At the HSE level, Os replacing Mg in MgO (charge -1, spin 1/2, about D4h symmetry, nucleus: Mg with 6 O at 1.90 to 2.13 Å, 4.33 Å from the atom with the most spin, mean of 2 alike) shows a CQ(²⁵Mg) of -13.0 MHz, an EFG asymmetry parameter η of 0.00, a spin density integrated over the atom's Voronoi cell of 0.011 electrons, a s-orbital spin population in the atom's PAW sphere of 0.004 electrons, an integrated p spin density inside the atomic PAW sphere of 0.003 electrons and a d contribution to the site's PAW-sphere spin magnetisation of 0.001 electrons.